{"formula": "6-layer stack of H-MoTe2 in AbA BcB AbA BcB AbA BcB stacking", "case": "stacking written from the bottom layer up, anion sites capitalized", "xc": "optB86b-vdW", "remark": "not checked against measurements; sensitive to the choice of valence shells", "interlayer binding energy (per interface) [meV/Å²]": 24.94}
{"formula": "8L MoS2 (AbA BcB CaC AbA BcB CaC AbA BcB stacking)", "case": "stacking written from the bottom layer up, anion sites capitalized", "xc": "optB86b-vdW", "remark": "not checked against measurements; this method probably binds layers somewhat too strongly", "interlayer binding energy (per interface) [meV/Å²]": 25.25}
{"formula": "3-layer stack of α-In2Se3-type Ga2Se3 (fourfold side down) in AbBcA BcCaB CaAbC stacking", "case": "stacking written from the bottom layer up, anion sites capitalized", "xc": "rev-vdW-DF2", "remark": "not checked against measurements; rough, as the gap is nearly or fully closed; sensitive to the choice of valence shells", "interlayer binding energy (per interface) [meV/Å²]": 17.89}
{"formula": "stack of α-In2Se3 (fourfold side down), α-In2Se3 (fourfold side up) and α-In2Se3 (fourfold side down) (bottom to top) in AbBcA CaBbC AbBcA stacking", "case": "stacking written from the bottom layer up, anion sites capitalized", "xc": "rev-vdW-DF2", "remark": "not checked against measurements; sensitive to the choice of valence shells", "interlayer binding energy (per interface) [meV/Å²]": 16.32}
{"formula": "monolayer ZrS2 on a polar monolayer of α-In2Se3-type In2Te3", "case": "2×2 on √3×√3 cells, rotated by 30°, the polar layer strained to fit, the polar layer's dipole towards ZrS2, which lies on its fourfold side", "xc": "r2SCAN+rVV10", "remark": "not checked against measurements; rough, as the gap is nearly or fully closed", "interlayer binding energy [meV/Å²]": 13.66, "interlayer spacing between the facing atomic planes [Å]": 3.440, "electrostatic potential step (vacuum above minus below) [V]": 0.345, "electron transfer from the polar layer to ZrS2 [×10¹² cm⁻²]": 16.28}
{"formula": "a parallel bilayer of GaSe sliding from AbbA BccB to AbbA CaaC stacking", "case": "at -2% biaxial strain, sites lettered from the bottom, anions in capitals", "xc": "optB86b-vdW", "remark": "not checked against measurements; sensitive to the choice of valence shells", "interlayer binding energy [meV/Å²]": 18.84, "sliding barrier [meV per unit cell]": 13.05, "sliding barrier per area [meV/Å²]": 1.102, "peak interlayer shear stress [MPa]": 259}
{"formula": "a bilayer of HfSSe (Se-Hf-S from the bottom) on HfSe2 sliding from AbC AbC to AbC BcA stacking", "case": "sites lettered from the bottom, anions in capitals, strained to a common lattice", "xc": "optB86b-vdW", "remark": "not checked against measurements; sensitive to the choice of valence shells", "interlayer binding energy (in AbC AbC stacking) [meV/Å²]": 22.69, "sliding barrier (out of AbC AbC stacking) [meV per unit cell]": 33.34, "sliding barrier per area (out of AbC AbC stacking) [meV/Å²]": 2.815, "sliding barrier (out of AbC BcA stacking) [meV per unit cell]": 3.34, "peak interlayer shear stress (out of AbC AbC stacking) [MPa]": 524}
{"formula": "HfSSe (S-Hf-Se from the bottom) on HfS2 bilayer as its top layer slides from the AbC AbC into the AbC BcA stacking", "case": "bottom-up stacking notation, uppercase anions, strained into a commensurate 1×1 cell", "xc": "r2SCAN+rVV10", "remark": "not checked against measurements", "interlayer binding energy (in AbC AbC stacking) [meV/Å²]": 17.12, "sliding barrier (out of AbC AbC stacking) [meV per unit cell]": 24.48, "sliding barrier per area (out of AbC AbC stacking) [meV/Å²]": 2.115, "sliding barrier (out of AbC BcA stacking) [meV per unit cell]": 4.51, "peak interlayer shear stress (out of AbC AbC stacking) [MPa]": 416}
{"formula": "SnSSe (S-Sn-Se from the bottom) on ZrS2 bilayer as its top layer slides from the AbC AbC into the AbC BcA stacking", "case": "bottom-up stacking notation, uppercase anions, strained into a commensurate 1×1 cell", "xc": "optB86b-vdW", "remark": "not checked against measurements; sensitive to the choice of valence shells", "interlayer binding energy (in AbC AbC stacking) [meV/Å²]": 21.04, "sliding barrier (out of AbC AbC stacking) [meV per unit cell]": 26.07, "sliding barrier per area (out of AbC AbC stacking) [meV/Å²]": 2.199, "sliding barrier (out of AbC BcA stacking) [meV per unit cell]": 6.34, "peak interlayer shear stress (out of AbC AbC stacking) [MPa]": 431}
{"formula": "a bilayer of α-In2Se3-type In2S3 (fourfold side down) on α-In2Se3-type In2S3 (fourfold side up) sliding from AcBbA BcCaB to AcBbA CaAbC stacking", "case": "at +4% biaxial strain, sites lettered from the bottom, anions in capitals", "xc": "optB86b-vdW", "remark": "not checked against measurements; this method probably binds layers somewhat too strongly", "interlayer binding energy [meV/Å²]": 19.26}
{"formula": "6L WSe2 with AbA-BcB-CaC-AbA-BcB-AbA stacking", "case": "stacking written from the bottom layer up, anion sites capitalized", "xc": "rev-vdW-DF2", "remark": "not checked against measurements; sensitive to the choice of valence shells", "interlayer binding energy (per interface) [meV/Å²]": 22.50}
{"formula": "a bilayer of ZrSSe (Se-Zr-S from the bottom) on ZrS2 sliding from AbC AcB to AbC BaC stacking", "case": "sites lettered from the bottom, anions in capitals, strained to a common lattice", "xc": "LDA", "remark": "not checked against measurements; the LDA lacks long-range dispersion", "interlayer binding energy (in AbC AcB stacking) [meV/Å²]": 11.83}
{"formula": "WSSe (S-W-Se upward) sliding atop WSSe (Se-W-S upward) from AbA BcB to AbA CaC stacking", "case": "ε_biaxial = -2%, registry given bottom first, anions in caps", "xc": "optB86b-vdW", "remark": "not checked against measurements; sensitive to the choice of valence shells", "interlayer binding energy [meV/Å²]": 25.23, "sliding barrier [meV per unit cell]": 14.78, "sliding barrier per area [meV/Å²]": 1.701, "peak interlayer shear stress [MPa]": 471}